Calculated properties

Task: estimate the PBEsol ΔSCF on r2SCAN+rVV10 geometries result for a Cl atom (bonded to 3 Mo of the surface; one of 2 alike) of the adsorbed product of the step TiCl3* → TiCl2* + Cl* (earlier: TiCl4 dissociates at its bond to Cl) on clean Mo(110) surface (adsorbate coverage of 0.89 per nm²) (remark: its lab check passed, but had no case like this; the product may have lower forms).
Answer: core-level Cl 2p3/2 binding energy (from the Fermi level, calibrated to one measured line) 199.43 eV

Q: What does RPBE ΔSCF on r2SCAN+rVV10 geometries give for a Cl atom (bonded to 3 Ru of the surface) of reacted Cl2 (split into 2 × Cl (on Ru)) on Ru(0001) surface with a monolayer of hydrogen adsorbed at fcc hollow sites (adsorbate coverage of 0.99 per nm²) (remark: other products may be lower)?
A: The core-level Cl 2p3/2 binding energy (from the Fermi level, calibrated to one measured line) is 198.67 eV.